DFT results

According to r2SCAN+rVV10, layered hexagonal (held flat) GaN with Sr on 16.7% of the cation sites and Ge on 16.7% of the cation sites (stress-free, one quasi-random Ga32Sr8Ge8N48 cell) has an average effective coordination number of N of 3.1 and an average bond distance of N to its bonded neighbors of 1.946 Å.
According to r2SCAN+rVV10, cubic zinc-blende AlN with 16.7% of the cations substituted by Ga and 16.7% by La (stress-free, one quasi-random Al32Ga8La8N48 cell) has an average effective coordination number of N of 3.4 and an average bond distance of N to its bonded neighbors of 1.930 Å.